{"compound": "a free-standing (001) film of 6 cation layers cut from polar orthorhombic (Pca21) HfO2", "system": "polar axis c, with 1 HCl taken up on each face per 26 Å² cell, faces named by its polarization as cut", "method": "one-shot HSE06 on r2SCAN+rVV10 orbitals and geometries", "remark": "not checked against measurements; the film left that phase as it relaxed, and what it became depends on the search", "excess energy per surface area (mean of both faces, relative to the crystal and free HCl at 0 K) [J/m²]": 0.271, "energy relative to the bulk monoclinic (P21/c) phase and free HCl at 0 K [meV per cation]": 145.8}